DFT results

amorphous InGaZnO4 (cooled at 270 K/ps), In atom (neighbours O at 2.10, 2.16, 2.22, 2.23, 2.24 and 2.27 Å; nearest metal Zn at 3.10 Å; 5.0 Å from the defect) at an O vacancy (charge +1; the missing O was bonded to 2 In, 1 Ga and 1 Zn; nearest metals Ga at 1.9 Å, Zn at 2.0 Å, In at 2.2 Å, In at 2.3 Å and Ga at 3.7 Å) | HSE06 on r²SCAN geometries (remark: a learned potential made the glass; it may ionize in a larger cell; this form is never the stable one in HSE06) | net s spin on the atom (in its PAW sphere): 0.009 electrons | net p spin on the atom (in its PAW sphere): 0.003 electrons | net d spin on the atom (in its PAW sphere): 0.001 electrons